{"compound": "transition state of the gas-phase ligand exchange MoH2Cp2 + BCl3 → MoHCp2Cl + BHCl2", "system": "singlet-state reaction", "method": "ωB97X-D3(BJ)", "d(B–H) of the forming bond [angstrom]": 1.21, "Mayer bond index for the forming B-H bond": 0.79}
{"compound": "initially bare monoclinic HfO2(-111), after adsorbing 5.3 HCl per nm²", "system": "removal of one surface atom as H2O(g), 1.31 nm² cell", "method": "HSE06//r²SCAN+rVV10", "remark": "not checked against measurements; a rebuilt layer, which a real surface needn't reach; an upper bound", "lowest-energy removal cost among the sites examined, any ligands taken off the surface [eV]": 0.97}
{"compound": "β-Si3N4(0001) with 6.0 NH2 and 6.0 NH per nm²", "system": "etch step (*N)2(*NH)Ge(NH2) + HF(g) → (*N)2(*NH)GeF + NH3(g) (HF replacing NH2; Ge in place of the reacting Si atom), 1.50 nm² cell", "method": "r²SCAN+rVV10", "Ge–F distance of the newly created bond at the product geometry [angstrom]": 1.76}
{"compound": "the gas-phase ion-pair formation e⁻ + InMe2(nBu) → InMe(nBu)⁺ + CH3⁻ + e⁻", "method": "B2GP-PLYP-D3(BJ)//ωB97X-D3(BJ)", "remark": "not checked against measurements", "thermodynamic threshold (T = 0 K) [eV]": 8.19}
{"compound": "organosilicate glass (SiCOH) with CH3/Si = 1/3 (Si₃₀C₁₀O₅₅H₃₀ model)", "system": "one NO molecule, single-cell bottleneck, ring: 12 Si + 12 O, centre to nearest atom of unperturbed glass: 1.24 Å, shortest contact: O–H 2.21 Å", "method": "r²SCAN+rVV10", "remark": "the glass is a bond-switching model; the search can miss sites where the gas takes an electron or reacts; the top is approximate, as no saddle converged", "jump distance [angstrom]": 3.4, "greatest start-to-end displacement of an atom of the glass matrix in the activated hop [angstrom]": 1.6, "E_TS − E(shallower site) for that single hop at coarser settings [eV]": 0.01, "energy barrier for that single jump from its lower-energy side at coarser settings [eV]": 0.53}
{"compound": "the reaction RuF5* + Zn* → RuF4* + ZnF* on Ru(0001)", "method": "r²SCAN+rVV10//rev-vdW-DF2", "remark": "this method puts whole depositions too far uphill", "ΔE_rxn (species adsorbed separately) [eV]": -0.50}
{"compound": "gaseous isopropoxodimethylaluminium (AlMe2(OiPr))", "system": "C atom (bonded to 3 H and Al; one of 2 alike), isolated, in vacuum", "method": "HSE06 ΔSCF on r²SCAN+rVV10 geometries", "remark": "its lab check passed, but lacked some of these elements", "C 1s BE (vs. E_vac, one-point calibration to experiment) [eV]": 289.57, "carbon 1s core-electron binding energy shift (ΔCEBE) from C bonded to 4 H in gaseous CH₄ [eV]": -1.27}
{"compound": "Ni₂Al₃", "space_group": "P3̄m1", "system": "random distribution of aluminum vacancies, Al-site fraction 20%, overall site fraction 12.0/100", "method": "r²SCAN on PBEsol geometries", "remark": "the lattice partly rebuilt itself on relaxing; a cell changed shape, which a film might not allow", "rough proportion of the projected density of states (PDOS) at the Fermi energy due to aluminum [%]": 12, "rough proportion of the projected density of states (PDOS) at the Fermi energy due to nickel [%]": 88}
{"compound": "In-Ga-O in the amorphous phase (In:Ga at. ratio 1:1)", "system": "In atom (neighbours O at 2.13, 2.13, 2.24, 2.30 and 2.37 Å; H at 1.88 Å; nearest metal In at 3.15 Å; 1.88 Å from the defect) at an O vacancy holding one H (charge +1; as H on metal; the missing O was bonded to 2 In and 1 Ga; nearest metals In at 1.8 Å, In at 2.0 Å, Ga at 2.8 Å, In at 3.6 Å and Ga at 3.7 Å)", "method": "HSE06 on r²SCAN geometries", "remark": "such values missed their lab check, which had only other elements; a learned potential made the glass; includes a lasting rearrangement of the glass; the sign means little, as η is near 1", "¹¹⁵In nuclear quadrupole coupling constant (C_Q) [MHz]": 231, "electric-field-gradient (EFG) asymmetry η": 0.97}
{"compound": "In-Zn-O in the amorphous phase (In:Zn at. ratio 5:1)", "system": "In atom (bonded to 6 O and 1 H; to 6 O without the defect; 2.02 Å from the defect) at interstitial H (charge -1; as H on metal; nearest metals In at 1.9 Å, In at 2.0 Å, In at 2.2 Å, In at 3.2 Å and Zn at 3.3 Å)", "method": "HSE06 on r²SCAN geometries", "remark": "such values missed their lab check, which had only other elements; a learned potential made the glass; usually not the lowest form at this charge", "¹¹⁵In nuclear quadrupole coupling constant (C_Q) [MHz]": -96}
{"compound": "oxygen interstitial (O_i) in amorphous In₂O₃", "system": "site optimized at q = 0 to a peroxide unit, with In neighbors 2.17, 2.46 and 2.46 Å from one O and 2.12 and 2.22 Å from the other", "method": "DD-PBE0", "remark": "a learned potential made the glass; not checked against measurements, and a related check on crystals missed; one site in one model; includes a lasting rearrangement of the glass", "(0/2−) CTL below the CBM [eV]": 0.63, "(0/2−) CTL above the VBM [eV]": 2.03}
{"compound": "Pt(MeCp)Me3 adsorbed on Si(111), with one H on each top Si atom", "system": "molecular adsorption, coverage 0.87 nm⁻²", "method": "RPBE-D3//r²SCAN+rVV10", "remark": "not checked against measurements", "adsorption energy, negative when adsorption is favourable [eV]": -0.47}